In<sub>2</sub>Pd<sub>9</sub>Zn (P4/mmm) by r²SCAN -> unscreened plasma energy of free electrons 5.05 eV, least unscreened plasma energy over polarisations 4.91 eV, plasmonic quality −ε1/ε2 at 633 nm 0.42, sunlight absorbed by an opaque piece 35 %, daylight through a 10 nm film 21 %, width of hyperbolic range 0.00 eV
antiperovskite CFe<sub>3</sub>Sn by r²SCAN -> unscreened plasma energy of free electrons 2.15 eV, sunlight absorbed by an opaque piece 50 %, daylight through a 10 nm film 27 %, mean interband ε2 from 800 to 2500 nm 29
CoGa<sub>4</sub>Ge<sub>2</sub>Y<sub>2</sub> (I4/mmm) by r²SCAN -> unscreened plasma energy of free electrons 3.57 eV, least unscreened plasma energy over polarisations 2.09 eV, lowest plasmon 15.16 eV, sunlight absorbed by an opaque piece 48 %, daylight through a 10 nm film 23 %, width of hyperbolic range 0.06 eV
Rh<sub>3</sub>Ti<sub>4</sub> (R-3) by r²SCAN -> unscreened plasma energy of free electrons 2.92 eV, least unscreened plasma energy over polarisations 2.67 eV, lowest plasmon 10.64 eV, plasmonic quality −ε1/ε2 at 633 nm 0.40, sunlight absorbed by an opaque piece 37 %, daylight through a 10 nm film 27 %
Pt<sub>3</sub>Ti<sub>2</sub>Zn<sub>2</sub> (R-3m) by r²SCAN -> unscreened plasma energy of free electrons 2.75 eV, least unscreened plasma energy over polarisations 2.28 eV, lowest plasmon 13.47 eV, sunlight absorbed by an opaque piece 47 %, daylight through a 10 nm film 27 %, width of hyperbolic range 0.00 eV
NbSi (P2<sub>1</sub>2<sub>1</sub>2<sub>1</sub>) by r²SCAN -> unscreened plasma energy of free electrons 2.20 eV, least unscreened plasma energy over polarisations 1.82 eV, lowest plasmon 19.98 eV, sunlight absorbed by an opaque piece 44 %, daylight through a 10 nm film 21 %, width of hyperbolic range 0.00 eV
Ga<sub>4</sub>Ni<sub>3</sub>Y (P4/mmm) by r²SCAN -> unscreened plasma energy of free electrons 5.80 eV, least unscreened plasma energy over polarisations 4.58 eV, lowest plasmon 14.40 eV, plasmonic quality −ε1/ε2 at 633 nm 0.44, sunlight absorbed by an opaque piece 32 %, daylight through a 10 nm film 31 %
Ag<sub>4</sub>Ca<sub>3</sub> (R-3) by r²SCAN -> unscreened plasma energy of free electrons 3.74 eV, lowest plasmon 4.21 eV, width of clear window above plasmon 0.00 eV, plasmonic quality −ε1/ε2 at 633 nm 1.4, sunlight absorbed by an opaque piece 25 %, daylight through a 10 nm film 44 %
Pd3InSb8 (R-3) by r2SCAN+rVV10 -> unscreened plasma energy of free electrons 3.85 eV, lowest plasmon 15.47 eV, sunlight absorbed by an opaque piece 38 %, daylight through a 10 nm film 14 %, width of hyperbolic range 0.00 eV, mean interband ε2 from 800 to 2500 nm 36
ordered Mg<sub>0.75</sub>Zn<sub>0.25</sub>Al<sub>3</sub> (P4/mmm) by r²SCAN -> unscreened plasma energy of free electrons 9.13 eV, least unscreened plasma energy over polarisations 8.64 eV, lowest plasmon 14.95 eV, plasmonic quality −ε1/ε2 at 633 nm 1.2, sunlight absorbed by an opaque piece 13 %, daylight through a 10 nm film 8 %
Fe<sub>2</sub>NbSn (Fm-3m) by r²SCAN -> unscreened plasma energy of free electrons 3.63 eV, lowest plasmon 18.50 eV, sunlight absorbed by an opaque piece 46 %, daylight through a 10 nm film 24 %, mean interband ε2 from 800 to 2500 nm 27
CuIrRh<sub>3</sub> (P-1) by r²SCAN -> unscreened plasma energy of free electrons 4.01 eV, least unscreened plasma energy over polarisations 3.42 eV, plasmonic quality −ε1/ε2 at 633 nm 0.98, sunlight absorbed by an opaque piece 20 %, daylight through a 10 nm film 11 %, width of hyperbolic range 0.00 eV